First-principles data

- dehydroxylated pyrophyllite (Al2Si4O11) (P-1, No. 2): DFT-HSE06 theoretical band gap 6.13 eV
- ordered MgTe0.5Se0.5 (Pmmn, No. 59): DFT-HSE06 theoretical least direct gap 2.29 eV, theoretical band gap with spin-orbit coupling 1.76 eV
- ordered Cs0.25Rb0.75CdCl3 (Im-3, No. 204): r2SCAN+rVV10 binding energy of a hydrogen-like donor 63.08 meV, orbital radius of a hydrogen-like donor 11.4 Å, static permittivity that screens a point charge 11.3
- Ga15Si2N15 (R3m, No. 160): DFT-r2SCAN net moment 0.00 μB per atom
- pyrochlore Y2Ge2O7, (211) face: DFT-r2SCAN ionization potential 6.10 eV
- Ba4Ir (I41/amd): r2SCAN+rVV10 volume 46.8 Å³ per atom
- ZnTl2B2O5 (P-1, No. 2): DFT-r2SCAN volume 15.4 Å³ per atom
- ordered In1.25Ga0.75O3 (P63/mmc, No. 194): DFT-HSE06 energy of formation -1.73 eV per atom
- AgTa35Te5Se5 (P4, No. 75): r2SCAN+rVV10 shear modulus 25 GPa, Young's modulus 70 GPa
- FeCo2Si3 (Cmmm), (010) surface: DFT-r2SCAN work function 4.95 eV
- In4Nb (Im-3m, No. 229): DFT-r2SCAN bulk modulus 64 GPa
- MgB2N2 (R-3m, No. 166), neutral vacant B site: r2SCAN+rVV10 with the RPA's correction energy of a vacancy of B with the RPA's correction 2.52 eV